DFT results

CaRuO3 in Cmcm | DFT-PBEsol | formation enthalpy: -1.93 eV per atom